diamond cubic Si (Fd-3m), interstitial Nb, charge +1, spin 1, about C3v symmetry, nucleus: Si with 4 Si at 2.35 to 2.36 Å, 4.52 Å from the atom with the most spin, mean of 3 alike
functional: r2SCAN on HSE06 geometries
remark: sensitive to the k-mesh; the isotropic part lacks core polarization
²⁹Si Fermi contact term: 4.15 MHz
anisotropic part b of the silicon-29 hyperfine interaction (where A∥ = a + 2b): 0.29 MHz